First-principles data

rhombohedral Bi<sub>2</sub>Te<sub>3</sub> in No. 166, F<sub>i</sub> center by HSE (remark: a lower state may be missing; spin-orbit coupling matters here, and is left out; this method missed its lab check) => (+1/−1) defect level above the top of the valence band 0.32 eV
precursor complex in the gas-phase ligand metathesis of Si(CH<sub>3</sub>)<sub>2</sub>(OCH<sub>3</sub>)<sub>2</sub> with Al(CH<sub>3</sub>)<sub>3</sub> giving Si(CH<sub>3</sub>)<sub>3</sub>(OCH<sub>3</sub>) and Al(CH<sub>3</sub>O)(CH<sub>3</sub>)<sub>2</sub>, S = 0 by r2SCAN-D4//ωB97X-D3(BJ) (remark: not checked against measurements) => relative enthalpy ΔH at 298 K (isolated reactants taken as zero) -81.8 kJ mol⁻¹
zinc-blende GaAs in F-43m, N on As's site next to a vacancy of As, charge +1, C1 symmetry, local vibrational mode: the 3rd highest of 3 by r²SCAN (remark: the cell may be too small) => fraction of the mode's kinetic energy localized on the defect's N atom 0.94, displacement angle θ relative to ⟨111⟩ (defect N) 2 degrees
4H-SiC in P63mc, B on C's site next to O on C's site, 4H polytype, charge 0, Cs symmetry by PBEsol at r2SCAN's lattice => ⟨d(O–Si)⟩ over 2 Si neighbors of the defect O 1.842 angstrom, ⟨d(B–Si)⟩ over 4 Si neighbors of the defect B 1.915 angstrom
amorphous oxide with a metal composition of In:Ga:Zn = 2:1:3, Zn atom (bonded to 4 O at 1.88 to 2.09 Å), quenched sample no. 4, free of defects by HSE06 on r2SCAN geometries (remark: such values missed their lab check; a learned potential made the glass) => C_Q (e²qQ/h) of ⁶⁷Zn -23.5 MHz
SiF<sub>2</sub>* → SiF* + F* on Co/Si-terminated CoSi<sub>2</sub>(110) by harmonic transition-state theory on RPBE//rev-vdW-DF2 => log₁₀ of the forward rate constant k<sub>f</sub> (s⁻¹) at 200 °C 4.7, log₁₀ of the forward rate constant k<sub>f</sub> (s⁻¹) at 300 °C 6.0, log₁₀ of the forward rate constant k<sub>f</sub> (s⁻¹) at 400 °C 7.0, lg(k<sub>rev</sub>/s⁻¹) at 300 °C, site-normalised, unit coverages 4.4, log10 of the reaction probability per incident gas molecule at 300 °C 0.0
amorphous In<sub>2</sub>O<sub>3</sub>, In atom (bonded to 6 O; 3.12 Å from the defect) at an O vacancy (charge +2; the missing O was bonded to 3 In; nearest metals In at 2.2 Å, In at 2.3 Å, In at 2.4 Å, In at 3.1 Å and In at 3.2 Å) by LAK on r2SCAN geometries (remark: such values missed their lab check, which had only other elements; a learned potential made the glass) => ¹¹⁵In NQCC (C_Q) -73 MHz
reaction Rh(hfac)(CO)2* → Rh(CO)2* + hfac* on Rh(111) precovered with 4.5 C2H5 per nm², 1.57 nm² cell, hfac: hexafluoroacetylacetonate by rev-vdW-DF2 => length of the breaking Rh-O bond in the transition state 2.80 angstrom, imaginary frequency of the transition state (magnitude, rigid slab) 54 cm^-1, net charge on the adsorbate at the saddle point (Bader partitioning) -1.12 e, zero-point energy correction to the forward activation energy -0.07 eV
the aqueous cleavage of the Si-N bond of SiF3-N(CH3)2 (a cluster model of SiCN) by HF with H3O⁺, 3 further explicit waters, etchant at 1 mol/L, its parts already together, associative path by ωB97M-V/SMD//B3LYP-D4 (remark: this method missed its lab check) => ΔE<sub>elec</sub> of the reactant complex vs. separated reactants -30.4 kJ mol⁻¹, electronic energy of the first saddle point (Si–F bond making with 2 H transfers) relative to the separated-reactant asymptote -30.7 kJ mol⁻¹, ΔE<sub>el</sub> (separated reactants → INT1 adduct) -143.7 kJ mol⁻¹, ΔE<sub>el</sub>(TS2, Si–O formation) vs. separated reactants -125.7 kJ mol⁻¹, E<sub>el</sub>(INT2, adduct) − E<sub>el</sub>(separated reactants) -165.9 kJ mol⁻¹, relative electronic energy of TS3 (Si–N scission with H transfer, separated reactants = 0) -83.0 kJ mol⁻¹
amorphous HfOF<sub>2</sub>, reaction Hf(py)* + 4 F* → Hf vacancy + HfF4(py)(g) (py = pyridine) at a top Hf atom (originally bonded to 6 F), cell area 1.39 nm² by RPBE//r2SCAN+rVV10 (remark: not checked against measurements; a state may be metastable; one site of one small amorphous model) => E<sub>des</sub> of the etch product 0.48 eV
Al(N(CH<sub>3</sub>)<sub>2</sub>)2Cl surface species on the Al-terminated (10-11) facet of Ni<sub>2</sub>Al<sub>3</sub> by RPBE//rev-vdW-DF2 (remark: the same calculation in rev-vdW-DF2 missed its lab check) => adsorption energy ΔE<sub>ads</sub> (exothermic negative) -1.90 eV, energy of formation from Al(s), CH<sub>4</sub>(g), NH<sub>3</sub>(g), HCl(g) and H<sub>2</sub>(g) 1.30 eV
a-Al<sub>2</sub>O<sub>3</sub> on a-InGaZn<sub>4</sub>O<sub>7</sub>, O atom (bonded to 3 Zn at 1.96 to 2.07 Å and 1 In at 2.15 Å; 2.7 Å from the defect's centre; 2.8 Å into the amorphous InGaZn4O7 from the interface) at an O vacancy (charge 0; 2.2 Å into the amorphous InGaZn4O7 from the interface) in a stack by HSE06 ΔSCF (remark: atoms' shifts narrowly missed their lab check; one small model of the interface) => O 1s CLS vs. mean BE inside defect-free a-InGaZn<sub>4</sub>O<sub>7</sub> -0.54 eV
anatase TiO<sub>2</sub>, Cr<sub>Ti</sub> center, charge 0, spin 1, about C2v symmetry, nucleus: O with 3 Ti at 1.93 to 1.98 Å, 3.8 Å from the atom with the most spin, mean of 4 alike by HSE => ¹⁷O A-tensor eigenvalue of smallest magnitude -0.02 MHz, principal component of A(¹⁷O) with the second-largest magnitude 0.27 MHz, oxygen-17 hyperfine interaction tensor eigenvalue farthest from zero 0.73 MHz, core correction A<sub>1c</sub> to the ¹⁷O Fermi-contact hyperfine coupling -0.20 MHz
Si(100)-(2×1):H (one H per dimer atom), reaction Si-H* + B(OEt)3 → Si-B(OEt)2* + EtOH (ligand exchange on a hydrogen-ended surface), simulation cell of area 1.18 nm² by HSE06-D3(BJ)//r2SCAN+rVV10 (remark: its k-points omit Γ, so the gap may be too wide) => theoretical pre-reaction bandgap of the thin slab with surface states included 2.12 eV, vacuum-referenced highest occupied level of the unreacted slab -5.50 eV, pre-reaction slab LUMO (vs. vacuum) -3.38 eV, theoretical gap between the highest occupied and lowest unoccupied levels of the thin slab at the transition state (surface states included) 2.08 eV, theoretical band gap of the thin slab after the reaction step (surface states included, any gas-phase product removed) 2.12 eV, vacuum-referenced highest occupied level of the reacted slab once any volatile product has desorbed -4.97 eV
Ge in No. 227, C interstitial at the perfect screw dislocation, Burgers vector 1/2⟨110⟩, line along ⟨110⟩, core structure: glide set, reconstructed with a double period, one defect per 16.1 Å of line by HSE06 on r2SCAN geometries (remark: not checked against measurements; an electronic state is unsure) => most stable charge state at the dislocation core with the Fermi level 48% of the way up the gap 0.00 e, lowest-formation-energy charge state in the bulk crystal, E<sub>F</sub> − E<sub>V</sub> = 48% of E<sub>g</sub> 0.00 e, ε(+1/0) − E<sub>VBM</sub> in the bulk 0.32 eV, ε(0/-1) − E<sub>VBM</sub> in the bulk 0.70 eV
Ti in No. 194, Li interstitial migration by optB86b-vdW on r2SCAN geometries (remark: not checked against measurements; a lower path may be missing; activation energies built on it missed their lab check) => activation energy for migration in the [001] direction 0.19 eV, E<sub>m</sub> (3D), upper bound 0.35 eV